Simulation summary

Within EAM (force field), the (11-20) hexagonal Co3PdNi2 surface (P-6m2) (thickness t = 3.8 Å) is found to have an E_surf of 2.05 J m-2.